At the r2SCAN level, Na₂HfS₃ (space group C2/m) shows a cell volume per atom of 20.7 Å^3/atom.
At the r2SCAN level, Sr₂CoMnO₅ (space group Cm) shows a density of 5.32 g cm⁻³, a signed distance to the hull of all other phases (positive above) of 146 meV/atom and a cohesion energy of 5.14 eV per atom.
At the r2SCAN level, Eu₂As₂O₇ (space group C2/m) (remark: the magnetic order is undecided) shows a site magnetic moment (max.) of 6.64 μ_B, a spontaneous magnetization of 0.92 T, a magnitude of the spin polarisation of the Fermi-level density of states of 88 % and an E(lowest non-FM order) − E(FM) of 1 meV per magnetic atom.
At the HSE06, on the structure from r2SCAN+D4, of the electrons alone, at long wavelengths level, arsenic pentachloride (space group R3m) shows a HSE06 refractive index of 2.117 and a birefringence at the HSE06 level of 0.311.
In the lab, ZnGa2O4 (Fd-3m) shows a density of 6.1544 g/cm³. According to r2SCAN, spinel zinc gallate (space group Fd3̄m) has a density of 6.18 g cm⁻³, a signed distance to the hull of all other phases (positive above) of -54 meV/atom and a cohesion energy of 4.66 eV per atom.
As measured, As2O3 (arsenolite, Fd-3m) has a density of 3.86 g/cm³ (298 K). As measured, As2O3 (phase not stated) has a cohesive energy of 4.16 eV per atom (heats of formation). According to r2SCAN+rVV10, arsenic(III) oxide (space group P2₁) has a density of 3.73 g cm⁻³ and a cohesion energy of 4.19 eV per atom.
At the r2SCAN+U level, Cu₂AlCrO₄ (space group R3̄m) shows a net magnetic moment μ of 0.00 μ_B/atom.
At the PBE level, antiperovskite Ba₃PbN (spin-restricted) shows a formation energy per atom of -0.49 eV per atom.
According to r2SCAN+rVV10, Ca₂CrSiN₄ (space group C2) (remark: the magnetic order is undecided) has a site magnetic moment (max.) of 1.60 μ_B, a spontaneous magnetization of 0.23 T, a magnitude of the spin polarisation of the Fermi-level density of states of 100 % and an E(lowest non-FM order) − E(FM) of 0.0 meV per magnetic atom.
In the lab, S8O (Pca21) shows a density of 2.13 g/cm³. At the revPBE+D3 level, cyclooctasulfur monoxide (space group Cmc2₁) shows a density of 2.22 g cm⁻³.
According to r2SCAN, L10 CoNi (space group P4/mmm) has a cell volume per atom of 10.6 Å^3/atom.
Experiment gives UO2 (Fm-3m) a cohesive energy of 7.303 eV per atom (heats of formation). Experiment gives UO2 (fcc cubic, Fm-3m) a density of 10.97 g/cm³. At the r2SCAN level, urania (space group Immm) shows a density of 10.98 g cm⁻³ and a cohesion energy of 7.39 eV per atom.
At the r2SCAN+rVV10 level, La₃MgC (space group Pm3̄m) shows a cell volume per atom of 29.5 Å^3/atom.
At the PBE level, lutetium oxysulfate (space group C2/c) shows a cell volume per atom of 11.6 Å^3/atom.
At the HSE06+D3 level, ZnMnS₂ (space group P3m1) shows a theoretical band-gap energy of 3.36 eV.
At the r2SCAN level, Na₄ReO₄N (space group I4) shows a shear elastic modulus of 31.4 GPa and an E of 77 GPa.
According to r2SCAN, ZrNiCu₂Be₂ (space group Cmmm) has a density of 6.82 g cm⁻³, a cohesion energy of 4.52 eV per atom and a D(EF) of 0.61 per eV per atom.
According to r2SCAN, SrMnSbAs (space group Imm2) has a site magnetic moment (max.) of 4.01 μ_B, a spontaneous magnetization of 0.00 T, a magnitude of the spin polarisation of the Fermi-level density of states of 0.0 % and an E(lowest non-FM order) − E(FM) of -390 meV per magnetic atom.
At the HSE06 level, Ne₂MoS₂ (space group P3̄m1) shows a theoretical band-gap energy of 1.58 eV.
According to PBE, ordered BaSe₀.₅S₀.₅ (space group R3̄m) has a net magnetic moment μ of 0.00 μ_B/atom.
At the r2SCAN level, Mn4B (space group I4/mcm) shows a formation energy per atom of -0.07 eV per atom.
At the PBE force theorem, mean field level, ZrFeSb (space group Pnma) (transition: Néel) shows a mean-field Néel temperature from the magnetic force theorem of 444 K.
According to r2SCAN, LuPaIr₂ (space group Pmmn) has a cell volume per atom of 20.7 Å^3/atom.
At the PBE level, LaNiZn2 (space group Cmcm) shows a cell volume per atom of 18.8 Å^3/atom.